Computed values

Crystal; System; Theory; Restoring force on H at 1.57 fs [eV/Å]; Restoring force on H at 3.53 fs [eV/Å]; Restoring force on H at 6.69 fs [eV/Å]; Restoring force on H at 11.82 fs [eV/Å]; Restoring force on H at 17.66 fs [eV/Å]
hydroxylated monoclinic HfO2(001), with 7.6 bridging OH per nm²; recoil ejection of H from the surface, kick along the outward normal to the H atom, which has 1 H-O bond to the surface and is outermost, 1.06 nm² cell at 0 K, one trajectory after a recoil of 6.641 eV; r2SCAN molecular dynamics; 5.14; 4.79; 1.91; 0.13; 0.04